First-principles data

monoclinic Ag2Cu7 (C2/m), neutral N in an interstitial position, Ag-rich case, periodic cell with 27 atoms
functional: WC
remark: doubtful: it includes the strain energy of another functional's geometry
defect formation energy: 1.10 eV

(10-10) hexagonal Pd6InBi2 surface (P-62m), 6.5 Å thick film
functional: DFT-r2SCAN
mean distance to the nearest neighbour: 2.691 Å
distance between the film's outermost nuclei: 4.440 Å
shortest distance between two atoms: 2.662 Å

tetragonal CaRu2C2 (I4/mmm), neutral Ca-site vacancy, 25 atoms per supercell, pure elements as reference
functional: DFT-r2SCAN
defect formation energy: 2.72 eV

(110) orthorhombic ordered Mg0.5Hg0.5S surface (Pmc21), 10.6 Å thick film
functional: DFT-r2SCAN
theoretical band gap: 2.05 eV

BaAuZn2Si (I4mm), In substituting for Zn, 1 in 10
functional: MS-PBEl
remark: doubtful: it includes the strain energy of another functional's geometry
substitution energy: -0.06 eV

Mg2YNi, (001) thin film, ca. 12 Å thick, in the ordered crystal's own setting, outermost Mg sites occupied by In
functional: v2-sregTM
density of states within about 0.2 eV of the Fermi level: 0.762 states/eV per atom

monoclinic ordered K0.5Na0.5TaS3 (Cm)
functional: DFT-PBEsol
remark: doubtful: the gap is so narrow that the bands may be inverted
mean electron mass: 0.07 electron masses

trigonal Cd5HgS2Te4 (P3m1), As atom occupying a Te lattice site (site 4 of 4), 1/12 substitution
functional: PBEsol+D3(BJ)
remark: doubtful
net spin moment of the cell: 0.164 μB
largest spin moment on one atom: 0.032 μB